amorphous In-Ga-Zn oxide (In:Ga:Zn = 1:3:6), Ga atom (bonded to 5 O at 1.84 to 2.34 Å), defect-free, quenched sample 1 by r2SCAN with semicore states (remark: such values missed their lab check; a learned potential made the glass; the sign means little, as η is near 1) → quadrupole coupling C_Q of ⁷¹Ga -22.4 MHz
bare TiN(100), surface N atom (bonded to 5 Ti, and to Hf of the adsorbate; 0.2 Å above the adsorbate-free surface's top heavy atom) beside intact adsorbed HfI4, coverage 0.86 per nm² by r2SCAN+rVV10 → shortest bond length N-Ti 2.13 Å, longest bond length N-Ti 2.23 Å, bond length N-Hf (to the adsorbate) 2.05 Å
Si-terminated PtSi(011) bearing a N(CH₃)₂ adlayer (axes b < a < c), surface cell area 1.58 nm² by r2SCAN+rVV10//rev-vdW-DF2 (remark: not checked against measurements; the surface itself rearranges) → mean formation energy per adsorbate (5.7 per nm², against CH4(g), NH3(g) and H2(g)) 0.97 eV
product complex of the gas-phase protolysis CoCp(CO)2 + HCOOH → Co(HCOO)(CO)2 + CpH, S = 0 by ωB97X-D3(BJ) → Co-C distance (bond that the reaction breaks) 2.02 Å, Co-C Mayer bond order (bond that the reaction breaks) 2.56, H-O distance (bond that the reaction breaks) 2.32 Å, H-O Mayer bond order (bond that the reaction breaks) 0.00, Co-O distance (bond that the reaction forms) 1.98 Å, Co-O Mayer bond order (bond that the reaction forms) 0.64
substitutional N at the O site in amorphous InGaZnO₄ quenched at 3 K/ps, O site, originally CN = 3 with r(O–In) = 2.06, 2.09, 2.10 Å, E_C − E_F = 0, w.r.t. ½N₂ and ½O₂ by HSE (remark: a learned potential made the glass; not checked against measurements, and a related check on crystals missed; one site in one model) → formation energy (charge +1) 5.85 eV, formation energy (charge -1) 4.26 eV
amorphous Si₂N₂O (1.7 NH₂/nm², 3.4 OH/nm², 3.4 NH/nm²), reaction O-[C3H9Si]* + MoCl5 → O-MoCl4* + [C3H9Si]Cl at a full inhibitor layer of (dimethylamino)trimethylsilane (bound by SiMe3(NMe2) + H* → SiC3H9* + C2H7N; 2.5 per nm²), 1.18 nm² supercell by r2SCAN+rVV10 (remark: not checked against measurements; its edge-sharing tetrahedra may be unusually reactive; one patch of a glass that a learned potential made; the slab has a lower form) → reaction energy (from the separated reactants to the separated products) -0.21 eV
the gas-phase dissociative electron attachment e⁻ + SiMe(NC4H8) → Si(NC4H8) + CH3⁻, ligand: pyrrolidino by CCSD(T)//ωB97X-D3(BJ) (remark: not checked against measurements) → thermochemical threshold energy at 0 K 3.02 eV
amorphous HfO2 with 6.7 OH per nm², reaction OH* + iPrOH → OiPr* + H2O (iPrOH = isopropanol), 1.19 nm² cell, gas at 10 Pa by transition-state theory on r2SCAN+rVV10 (remark: not checked against measurements; one patch of a glass that a learned potential made) → Arrhenius activation energy of desorption of the gaseous product (250 °C) 0.89 eV, log10 of the prefactor of desorption of the gaseous product in s⁻¹ (250 °C) 16.1, log10 of the rate constant of desorption of the gaseous product in s⁻¹ (250 °C) 7.5
amorphous oxide with a metal composition of In:Ga:Zn = 2:1:3, In atom (bonded to 5 O; 2.61 Å from the defect) at an O vacancy holding two H (charge +2; as one H on metal and a hydroxyl; the missing O was bonded to 1 In and 3 Zn; nearest metals Zn at 1.7 Å, Zn at 2.2 Å, Zn at 2.2 Å, In at 2.5 Å and Zn at 3.0 Å) by LAK on r2SCAN geometries (remark: such values missed their lab check, which had only other elements; a learned potential made the glass) → quadrupole coupling C_Q of ¹¹⁵In -219 MHz
diamond cubic Si in Fd-3m, Te on Si's site next to interstitial O, charge +1, Cs symmetry, atom: the defect's O, with 2 Si as neighbours by r²SCAN → single-atom (Einstein) wavenumber (stiffest axis, with all other atoms held) 1019 cm-1, single-atom (Einstein) wavenumber (middle axis, with all other atoms held) 217 cm-1, single-atom (Einstein) wavenumber (softest axis, with all other atoms held) 140 cm-1
fcc Ir symmetric tilt Σ5 (310)/[001] GB with Cl solute, Γ = 1/0.94 atoms/nm² by r²SCAN (remark: not checked against measurements) → free-surface segregation energy from a substitutional site in bulk Ir (negative if bound) (solute left where the cleavage finds it) -6.34 eV
Cu(111) (clean surface), MoCl5 adsorbed on a full inhibitor layer of butanethiol (bound by BuSH → C4H9S* + ½ H2; 6.1 per nm²), 1.48 nm² supercell by r2SCAN+rVV10 (remark: not checked against measurements; the adsorbed precursor is ionized, so this holds only at about one per cell) → molecular adsorption energy (negative if bound) -1.27 eV
β-Ga2O3 in C2/m, As on Ga's site, octahedral Ga site, charge +2, no free-carrier scattering, 1e20 defects/cm³ by HSE06 (partly with r2SCAN force constants) + T-matrix and Boltzmann transport (remark: the same calculation in r2SCAN missed its lab check on dopants that give free carriers; the defect's scattering is probably a little low; the longest shear waves are probably too slow) → mean phonon-defect scattering rate (1 THz) 0.14 ns⁻¹
Ge-doped polar orthorhombic (Pca2_1) Hf₀.₅Zr₀.₅O₂ with Ge on 6.25% of the cation sites and uncompensated vacancies on 3.12% of the O sites, no applied stress, one SQS realization with cell contents Hf₁₅Zr₁₅Ge₂O₆₂ by HSE (remark: not checked against measurements) → lattice constant a 5.277 Å, lattice constant b 5.037 Å, lattice constant c 5.102 Å
β-trisilicon tetranitride, Ge at the Si position paired with the N vacancy, N site with 3 Si ligands, mean bond length 1.74 Å, net spin moment 1 μB when the charge is -2 and 0 μB when it is -3, metastable geometry at charge -2 by HISS + one-dimensional multiphonon theory with HSE06 coupling (remark: it has rearranged away from the named sites; the carrier changes its orbital on the way; other routes probably dominate; the repulsion is overstated; such values missed their lab check badly, and real capture can be far faster) → direct multiphonon capture cross-section at 300 K (electron capture at charge -2) 3.6e-24 cm²
methylated a-SiO₂ slab modeling SiOCH, bearing 2.8 Si-CH₃ groups and 1.4 OH groups per nm², RuO4 adsorbed on a full inhibitor layer of (dimethylamino)dimethyl(octyl)silane (bound by SiMe2(nOct)(NMe2) + H* → SiC10H23* + C2H7N; 0.7 per nm²), 1.45 nm² supercell by transition-state theory on r2SCAN+rVV10 (remark: not checked against measurements; one patch of a glass that a learned potential made; the slab may have a lower form; with estimated vibrations) → Arrhenius activation energy of molecular desorption (250 °C) 0.33 eV, log10 of the prefactor of molecular desorption in s⁻¹ (250 °C) 15.4, log10 of the rate constant of molecular desorption in s⁻¹ (150 °C) 11.5, log10 of the rate constant of molecular desorption in s⁻¹ (250 °C) 12.3, log10 of the rate constant of molecular desorption in s⁻¹ (350 °C) 12.7